Relaxed structures from a DFT study of adsorbed atomic C on the (110) surface of NiAl (Pm-3m); unreconstructed, with the step along [1-11], on the vicinal (5 4 -1) surface with terraces 10.5 Å wide, one C per 9.9 Å of step

They can include metastable forms, forms that only their symmetry keeps from distorting, and reference structures, such as a clean host or a free molecule. Many lattices were held, and may come from another functional.

A slab (23 Al and 23 Ni atoms), relaxed in PBEsol with the first 22 atoms held:
46
Lattice="4.9587 0 0 0 10.712 0 0 0 23.7" pbc="T T F"
Al 0.826 6.886 5.491
Ni 3.306 6.886 5.491
Ni 1.653 9.182 5.932
Al 4.132 9.182 5.932
Ni 0 0.765 6.374
Al 2.479 0.765 6.374
Al 0.826 3.061 6.816
Ni 3.306 3.061 6.816
Ni 1.653 5.356 7.258
Al 4.132 5.356 7.258
Ni 0 7.651 7.699
Al 2.479 7.651 7.699
Al 0.826 9.947 8.141
Ni 3.306 9.947 8.141
Ni 1.653 1.53 8.583
Al 4.132 1.53 8.583
Ni 0 3.826 9.025
Al 2.479 3.826 9.025
Al 0.826 6.121 9.466
Ni 3.306 6.121 9.466
Ni 1.653 8.417 9.908
Al 4.132 8.417 9.908
Ni 0.005 10.709 10.336
Al 2.483 10.706 10.337
Al 0.838 2.296 10.769
Ni 3.323 2.293 10.752
Ni 1.62 4.596 11.247
Al 4.113 4.603 11.259
Al 2.464 6.88 11.689
Ni 4.936 6.862 11.711
Al 0.813 9.179 12.097
Ni 3.295 9.175 12.1
Ni 1.653 0.754 12.518
Al 4.139 0.765 12.529
Al 2.516 3.045 12.925
Ni 0.048 3.069 12.946
Ni 3.272 5.392 13.479
Al 0.824 5.412 13.601
Ni 1.627 7.731 13.783
Al 4.111 7.665 13.976
Ni 4.949 9.967 14.204
Al 2.475 9.932 14.41
Ni 3.315 1.506 14.625
Al 0.829 1.462 14.835
Ni 1.718 3.662 14.991
Al 4.147 3.749 15.145

A slab (46 Al, 1 C and 46 Ni atoms), relaxed in PBEsol with the first 44 atoms held:
93
Lattice="9.9174 0 0 0 10.712 0 0 0 23.7" pbc="T T F"
Al 0.826 6.886 5.491
Ni 3.306 6.886 5.491
Al 5.785 6.886 5.491
Ni 8.264 6.886 5.491
Ni 1.653 9.182 5.932
Al 4.132 9.182 5.932
Ni 6.612 9.182 5.932
Al 9.091 9.182 5.932
Ni 0 0.765 6.374
Al 2.479 0.765 6.374
Ni 4.959 0.765 6.374
Al 7.438 0.765 6.374
Al 0.826 3.061 6.816
Ni 3.306 3.061 6.816
Al 5.785 3.061 6.816
Ni 8.264 3.061 6.816
Ni 1.653 5.356 7.258
Al 4.132 5.356 7.258
Ni 6.612 5.356 7.258
Al 9.091 5.356 7.258
Ni 0 7.651 7.699
Al 2.479 7.651 7.699
Ni 4.959 7.651 7.699
Al 7.438 7.651 7.699
Al 0.826 9.947 8.141
Ni 3.306 9.947 8.141
Al 5.785 9.947 8.141
Ni 8.264 9.947 8.141
Ni 1.653 1.53 8.583
Al 4.132 1.53 8.583
Ni 6.612 1.53 8.583
Al 9.091 1.53 8.583
Ni 0 3.826 9.025
Al 2.479 3.826 9.025
Ni 4.959 3.826 9.025
Al 7.438 3.826 9.025
Al 0.826 6.121 9.466
Ni 3.306 6.121 9.466
Al 5.785 6.121 9.466
Ni 8.264 6.121 9.466
Ni 1.653 8.417 9.908
Al 4.132 8.417 9.908
Ni 6.612 8.417 9.908
Al 9.091 8.417 9.908
Ni 0.013 10.71 10.335
Al 2.496 10.689 10.349
Ni 4.97 10.7 10.347
Al 7.448 10.706 10.331
Al 0.843 2.295 10.765
Ni 3.332 2.269 10.763
Al 5.799 2.291 10.772
Ni 8.276 2.289 10.751
Al 4.116 4.591 11.246
Ni 1.629 4.607 11.256
Ni 6.554 4.608 11.264
Al 9.066 4.607 11.252
Al 2.448 6.903 11.663
Ni 4.933 6.881 11.713
Al 7.411 6.888 11.684
Ni 9.87 6.893 11.688
Al 0.822 9.19 12.095
Al 5.778 9.17 12.107
Ni 8.26 9.191 12.098
Ni 3.323 9.133 12.161
Ni 1.674 0.746 12.516
Al 4.151 0.749 12.544
Ni 6.636 0.725 12.512
Al 9.113 0.763 12.527
Al 2.52 3.03 12.913
Al 7.479 3.034 12.914
Ni 0.042 3.058 12.932
Ni 5.019 3.035 12.956
Ni 3.109 5.377 13.379
Al 0.738 5.414 13.55
Ni 8.208 5.397 13.465
Al 5.781 5.409 13.605
Ni 6.618 7.747 13.776
Ni 1.619 7.75 13.769
Al 9.075 7.671 13.98
Al 4.147 7.646 14.19
Ni 0.009 9.978 14.211
Ni 4.967 9.973 14.225
Al 7.456 9.936 14.423
Al 2.496 9.96 14.422
Ni 8.299 1.499 14.624
Ni 3.34 1.567 14.645
Al 0.843 1.468 14.836
Al 5.811 1.467 14.833
C 4.149 5.78 14.885
Ni 6.728 3.641 14.973
Ni 1.691 3.67 14.957
Al 9.12 3.757 15.136
Al 4.178 3.826 15.212

A slab (46 Al, 1 C and 46 Ni atoms), relaxed in PBEsol with the first 44 atoms held:
93
Lattice="9.9174 0 0 0 10.712 0 0 0 23.7" pbc="T T F"
Al 0.826 6.886 5.491
Ni 3.306 6.886 5.491
Al 5.785 6.886 5.491
Ni 8.264 6.886 5.491
Ni 1.653 9.182 5.932
Al 4.132 9.182 5.932
Ni 6.612 9.182 5.932
Al 9.091 9.182 5.932
Ni 0 0.765 6.374
Al 2.479 0.765 6.374
Ni 4.959 0.765 6.374
Al 7.438 0.765 6.374
Al 0.826 3.061 6.816
Ni 3.306 3.061 6.816
Al 5.785 3.061 6.816
Ni 8.264 3.061 6.816
Ni 1.653 5.356 7.258
Al 4.132 5.356 7.258
Ni 6.612 5.356 7.258
Al 9.091 5.356 7.258
Ni 0 7.651 7.699
Al 2.479 7.651 7.699
Ni 4.959 7.651 7.699
Al 7.438 7.651 7.699
Al 0.826 9.947 8.141
Ni 3.306 9.947 8.141
Al 5.785 9.947 8.141
Ni 8.264 9.947 8.141
Ni 1.653 1.53 8.583
Al 4.132 1.53 8.583
Ni 6.612 1.53 8.583
Al 9.091 1.53 8.583
Ni 0 3.826 9.025
Al 2.479 3.826 9.025
Ni 4.959 3.826 9.025
Al 7.438 3.826 9.025
Al 0.826 6.121 9.466
Ni 3.306 6.121 9.466
Al 5.785 6.121 9.466
Ni 8.264 6.121 9.466
Ni 1.653 8.417 9.908
Al 4.132 8.417 9.908
Ni 6.612 8.417 9.908
Al 9.091 8.417 9.908
Ni 0.003 0.004 10.334
Ni 4.97 0.006 10.332
Al 7.439 0.003 10.334
Al 2.484 10.7 10.334
Ni 3.308 2.285 10.729
Ni 8.27 2.299 10.749
Al 0.832 2.303 10.759
Al 5.796 2.308 10.765
Ni 1.626 4.607 11.24
Al 4.136 4.583 11.224
Al 9.085 4.608 11.244
Ni 6.599 4.617 11.256
Ni 4.946 6.856 11.731
Al 7.431 6.889 11.689
Ni 9.903 6.856 11.714
Al 2.468 6.873 11.769
Al 0.782 9.204 12.07
Ni 3.281 9.17 12.122
Al 5.752 9.192 12.082
Ni 8.223 9.189 12.095
Ni 1.645 0.763 12.495
Al 4.131 0.77 12.519
Ni 6.582 0.788 12.52
Al 9.084 0.783 12.514
Al 2.531 3.003 12.904
Ni 0.076 3.091 12.944
Al 7.495 3.053 12.931
Ni 5.022 3.074 12.953
Ni 3.489 5.146 13.514
Ni 8.292 5.391 13.476
Al 0.832 5.418 13.595
Al 5.892 5.386 13.629
Ni 6.543 7.751 13.769
Ni 1.444 7.923 13.933
Al 4.114 7.679 14.016
Al 8.979 7.7 13.983
C 2.483 6.48 14.184
Ni 4.919 9.974 14.2
Ni 9.879 10.011 14.199
Al 2.461 10.008 14.42
Al 7.412 9.95 14.407
Ni 3.327 1.508 14.637
Ni 8.3 1.508 14.623
Al 5.816 1.438 14.846
Al 0.837 1.491 14.832
Ni 6.752 3.627 15.033
Ni 1.799 3.657 14.991
Al 4.271 3.634 15.244
Al 9.165 3.754 15.163

A slab (46 Al, 1 C and 46 Ni atoms), relaxed in PBEsol with the first 44 atoms held:
93
Lattice="9.9174 0 0 0 10.712 0 0 0 23.7" pbc="T T F"
Al 0.826 6.886 5.491
Ni 3.306 6.886 5.491
Al 5.785 6.886 5.491
Ni 8.264 6.886 5.491
Ni 1.653 9.182 5.932
Al 4.132 9.182 5.932
Ni 6.612 9.182 5.932
Al 9.091 9.182 5.932
Ni 0 0.765 6.374
Al 2.479 0.765 6.374
Ni 4.959 0.765 6.374
Al 7.438 0.765 6.374
Al 0.826 3.061 6.816
Ni 3.306 3.061 6.816
Al 5.785 3.061 6.816
Ni 8.264 3.061 6.816
Ni 1.653 5.356 7.258
Al 4.132 5.356 7.258
Ni 6.612 5.356 7.258
Al 9.091 5.356 7.258
Ni 0 7.651 7.699
Al 2.479 7.651 7.699
Ni 4.959 7.651 7.699
Al 7.438 7.651 7.699
Al 0.826 9.947 8.141
Ni 3.306 9.947 8.141
Al 5.785 9.947 8.141
Ni 8.264 9.947 8.141
Ni 1.653 1.53 8.583
Al 4.132 1.53 8.583
Ni 6.612 1.53 8.583
Al 9.091 1.53 8.583
Ni 0 3.826 9.025
Al 2.479 3.826 9.025
Ni 4.959 3.826 9.025
Al 7.438 3.826 9.025
Al 0.826 6.121 9.466
Ni 3.306 6.121 9.466
Al 5.785 6.121 9.466
Ni 8.264 6.121 9.466
Ni 1.653 8.417 9.908
Al 4.132 8.417 9.908
Ni 6.612 8.417 9.908
Al 9.091 8.417 9.908
Al 2.484 0 10.34
Ni 0.001 10.707 10.325
Ni 4.969 10.709 10.332
Al 7.444 10.71 10.327
Ni 8.274 2.288 10.743
Al 0.843 2.29 10.799
Ni 3.311 2.293 10.807
Al 5.792 2.301 10.774
Ni 6.584 4.611 11.227
Ni 1.64 4.562 11.257
Al 4.11 4.594 11.284
Al 9.082 4.598 11.257
Al 2.463 6.866 11.68
Ni 4.941 6.872 11.686
Al 7.418 6.902 11.674
Ni 9.869 6.891 11.678
Al 0.823 9.181 12.098
Ni 3.301 9.168 12.086
Al 5.787 9.177 12.089
Ni 8.263 9.214 12.102
Al 4.179 0.737 12.509
Ni 6.655 0.756 12.512
Al 9.137 0.782 12.516
Ni 1.693 0.736 12.552
Al 7.484 3.054 12.916
Ni 5.003 3.049 12.962
Ni 0.071 3.071 12.995
Al 2.524 3.021 13.056
Ni 8.162 5.429 13.446
Ni 3.229 5.373 13.501
Al 0.742 5.462 13.474
Al 5.739 5.412 13.577
Ni 1.629 7.693 13.768
Ni 6.588 7.728 13.781
Al 4.117 7.638 13.969
Al 9.072 7.697 13.963
Ni 5.001 9.921 14.206
Ni 0.03 10.001 14.214
Al 2.486 9.828 14.411
Al 7.479 9.924 14.419
Ni 8.342 1.522 14.614
Ni 3.531 1.215 14.718
Al 5.91 1.428 14.846
Al 0.875 1.5 14.868
Ni 6.634 3.677 14.968
Al 9.009 3.841 15.147
Ni 1.509 3.974 15.098
Al 4.186 3.736 15.198
C 2.562 2.564 15.408

A slab (46 Al, 1 C and 46 Ni atoms), relaxed in PBEsol with the first 44 atoms held:
93
Lattice="9.9174 0 0 0 10.712 0 0 0 23.7" pbc="T T F"
Al 0.826 6.886 5.491
Ni 3.306 6.886 5.491
Al 5.785 6.886 5.491
Ni 8.264 6.886 5.491
Ni 1.653 9.182 5.932
Al 4.132 9.182 5.932
Ni 6.612 9.182 5.932
Al 9.091 9.182 5.932
Ni 0 0.765 6.374
Al 2.479 0.765 6.374
Ni 4.959 0.765 6.374
Al 7.438 0.765 6.374
Al 0.826 3.061 6.816
Ni 3.306 3.061 6.816
Al 5.785 3.061 6.816
Ni 8.264 3.061 6.816
Ni 1.653 5.356 7.258
Al 4.132 5.356 7.258
Ni 6.612 5.356 7.258
Al 9.091 5.356 7.258
Ni 0 7.651 7.699
Al 2.479 7.651 7.699
Ni 4.959 7.651 7.699
Al 7.438 7.651 7.699
Al 0.826 9.947 8.141
Ni 3.306 9.947 8.141
Al 5.785 9.947 8.141
Ni 8.264 9.947 8.141
Ni 1.653 1.53 8.583
Al 4.132 1.53 8.583
Ni 6.612 1.53 8.583
Al 9.091 1.53 8.583
Ni 0 3.826 9.025
Al 2.479 3.826 9.025
Ni 4.959 3.826 9.025
Al 7.438 3.826 9.025
Al 0.826 6.121 9.466
Ni 3.306 6.121 9.466
Al 5.785 6.121 9.466
Ni 8.264 6.121 9.466
Ni 1.653 8.417 9.908
Al 4.132 8.417 9.908
Ni 6.612 8.417 9.908
Al 9.091 8.417 9.908
Ni 4.972 0 10.338
Al 7.449 10.697 10.338
Ni 0.021 10.684 10.359
Al 2.489 10.698 10.35
Al 0.832 2.275 10.769
Ni 3.305 2.297 10.772
Al 5.789 2.294 10.766
Ni 8.262 2.269 10.752
Ni 1.604 4.568 11.198
Al 9.043 4.586 11.218
Al 4.097 4.6 11.261
Ni 6.559 4.607 11.265
Al 2.452 6.874 11.701
Ni 4.92 6.856 11.715
Al 7.409 6.889 11.674
Ni 9.868 6.877 11.659
Ni 3.302 9.152 12.115
Al 5.781 9.176 12.101
Ni 8.272 9.17 12.117
Al 0.845 9.129 12.17
Ni 1.662 0.731 12.54
Ni 6.621 0.745 12.521
Al 9.108 0.747 12.538
Al 4.139 0.76 12.531
Ni 0.029 3.043 12.924
Al 7.469 3.034 12.922
Ni 5 3.06 12.939
Al 2.499 3.061 12.963
Al 0.666 5.35 13.373
Ni 8.185 5.392 13.439
Ni 3.324 5.448 13.567
Al 5.786 5.417 13.615
Ni 6.626 7.731 13.79
Ni 1.715 7.496 14.044
Al 4.192 7.716 14
Al 9.099 7.664 13.975
Ni 0.009 9.998 14.241
Ni 4.965 9.992 14.213
Al 2.485 9.913 14.416
Al 7.454 9.942 14.42
Ni 3.317 1.518 14.628
Ni 8.309 1.528 14.628
Al 5.818 1.465 14.839
Al 0.871 1.563 14.83
C 2.009 5.856 14.851
Ni 6.696 3.673 14.992
Ni 1.795 4.028 15.041
Al 9.124 3.784 15.146
Al 4.219 3.7 15.174

A slab (46 Al, 1 C and 46 Ni atoms), relaxed in PBEsol with the first 44 atoms held:
93
Lattice="9.9174 0 0 0 10.712 0 0 0 23.7" pbc="T T F"
Al 0.826 6.886 5.491
Ni 3.306 6.886 5.491
Al 5.785 6.886 5.491
Ni 8.264 6.886 5.491
Ni 1.653 9.182 5.932
Al 4.132 9.182 5.932
Ni 6.612 9.182 5.932
Al 9.091 9.182 5.932
Ni 0 0.765 6.374
Al 2.479 0.765 6.374
Ni 4.959 0.765 6.374
Al 7.438 0.765 6.374
Al 0.826 3.061 6.816
Ni 3.306 3.061 6.816
Al 5.785 3.061 6.816
Ni 8.264 3.061 6.816
Ni 1.653 5.356 7.258
Al 4.132 5.356 7.258
Ni 6.612 5.356 7.258
Al 9.091 5.356 7.258
Ni 0 7.651 7.699
Al 2.479 7.651 7.699
Ni 4.959 7.651 7.699
Al 7.438 7.651 7.699
Al 0.826 9.947 8.141
Ni 3.306 9.947 8.141
Al 5.785 9.947 8.141
Ni 8.264 9.947 8.141
Ni 1.653 1.53 8.583
Al 4.132 1.53 8.583
Ni 6.612 1.53 8.583
Al 9.091 1.53 8.583
Ni 0 3.826 9.025
Al 2.479 3.826 9.025
Ni 4.959 3.826 9.025
Al 7.438 3.826 9.025
Al 0.826 6.121 9.466
Ni 3.306 6.121 9.466
Al 5.785 6.121 9.466
Ni 8.264 6.121 9.466
Ni 1.653 8.417 9.908
Al 4.132 8.417 9.908
Ni 6.612 8.417 9.908
Al 9.091 8.417 9.908
Ni 4.974 0.004 10.332
Al 7.449 10.703 10.346
Ni 0.021 10.679 10.373
Al 2.483 10.693 10.362
Ni 3.319 2.295 10.733
Ni 8.262 2.295 10.744
Al 0.832 2.279 10.764
Al 5.79 2.312 10.77
Ni 1.614 4.588 11.215
Al 4.12 4.6 11.242
Ni 6.584 4.624 11.25
Al 9.069 4.598 11.241
Al 2.498 6.861 11.644
Ni 4.975 6.872 11.704
Al 7.453 6.893 11.669
Ni 9.914 6.858 11.716
Ni 3.302 9.156 12.139
Al 5.784 9.186 12.103
Ni 8.274 9.172 12.138
Al 0.827 9.142 12.207
Ni 1.623 0.74 12.55
Al 4.106 0.771 12.514
Ni 6.563 0.771 12.514
Al 9.051 0.801 12.502
Al 2.495 3.04 12.919
Ni 0.027 3.058 12.924
Al 7.447 3.065 12.922
Ni 4.959 3.089 12.953
Al 0.833 5.324 13.521
Ni 3.314 5.357 13.453
Ni 8.26 5.405 13.462
Al 5.814 5.394 13.593
Ni 6.655 7.71 13.775
Ni 1.872 7.436 13.865
Al 4.243 7.639 13.983
Al 9.091 7.645 14.007
Ni 4.896 9.988 14.201
Ni 9.705 10.184 14.34
Al 2.464 9.927 14.443
Al 7.32 9.965 14.42
C 0.816 8.725 14.539
Ni 3.279 1.503 14.623
Ni 8.231 1.546 14.626
Al 5.75 1.484 14.848
Al 0.81 1.558 14.857
Ni 1.73 3.705 15.008
Ni 6.677 3.665 15.006
Al 9.099 3.778 15.15
Al 4.15 3.749 15.167

A slab (46 Al, 1 C and 46 Ni atoms), relaxed in PBEsol with the first 44 atoms held:
93
Lattice="9.9174 0 0 0 10.712 0 0 0 23.7" pbc="T T F"
Al 0.826 6.886 5.491
Ni 3.306 6.886 5.491
Al 5.785 6.886 5.491
Ni 8.264 6.886 5.491
Ni 1.653 9.182 5.932
Al 4.132 9.182 5.932
Ni 6.612 9.182 5.932
Al 9.091 9.182 5.932
Ni 0 0.765 6.374
Al 2.479 0.765 6.374
Ni 4.959 0.765 6.374
Al 7.438 0.765 6.374
Al 0.826 3.061 6.816
Ni 3.306 3.061 6.816
Al 5.785 3.061 6.816
Ni 8.264 3.061 6.816
Ni 1.653 5.356 7.258
Al 4.132 5.356 7.258
Ni 6.612 5.356 7.258
Al 9.091 5.356 7.258
Ni 0 7.651 7.699
Al 2.479 7.651 7.699
Ni 4.959 7.651 7.699
Al 7.438 7.651 7.699
Al 0.826 9.947 8.141
Ni 3.306 9.947 8.141
Al 5.785 9.947 8.141
Ni 8.264 9.947 8.141
Ni 1.653 1.53 8.583
Al 4.132 1.53 8.583
Ni 6.612 1.53 8.583
Al 9.091 1.53 8.583
Ni 0 3.826 9.025
Al 2.479 3.826 9.025
Ni 4.959 3.826 9.025
Al 7.438 3.826 9.025
Al 0.826 6.121 9.466
Ni 3.306 6.121 9.466
Al 5.785 6.121 9.466
Ni 8.264 6.121 9.466
Ni 1.653 8.417 9.908
Al 4.132 8.417 9.908
Ni 6.612 8.417 9.908
Al 9.091 8.417 9.908
Ni 0.001 0.011 10.336
Al 2.477 0.016 10.333
Ni 4.95 0.005 10.337
Al 7.439 10.704 10.336
Al 0.828 2.315 10.793
Ni 3.301 2.326 10.795
Al 5.787 2.299 10.771
Ni 8.261 2.28 10.751
Al 4.135 4.611 11.245
Ni 1.638 4.605 11.255
Ni 6.608 4.594 11.253
Al 9.092 4.584 11.259
Al 2.478 6.921 11.643
Ni 0.012 6.841 11.721
Ni 4.967 6.879 11.699
Al 7.454 6.875 11.686
Al 0.816 9.194 12.079
Ni 3.294 9.223 12.09
Al 5.782 9.195 12.088
Ni 8.257 9.171 12.108
Ni 6.613 0.749 12.515
Ni 1.648 0.782 12.523
Al 4.131 0.797 12.536
Al 9.095 0.763 12.537
Al 7.473 3.035 12.927
Ni 0.047 3.078 13
Al 2.502 3.115 13.014
Ni 4.999 3.072 12.951
Ni 3.412 5.617 13.406
Ni 8.282 5.362 13.483
Al 5.848 5.425 13.582
Al 0.848 5.391 13.654
Ni 1.649 7.751 13.746
Ni 6.622 7.737 13.771
Al 9.093 7.627 13.981
Al 4.177 7.777 13.961
Ni 9.887 9.902 14.187
Ni 4.965 10.006 14.193
Al 2.48 9.935 14.4
Al 7.431 9.926 14.409
Ni 3.284 1.518 14.634
Ni 8.224 1.487 14.64
Al 5.761 1.461 14.848
C 2.529 4.842 14.771
Al 0.754 1.307 14.865
Ni 6.626 3.654 14.988
Ni 1.485 3.477 15.22
Al 9.006 3.709 15.212
Al 4.173 3.759 15.186
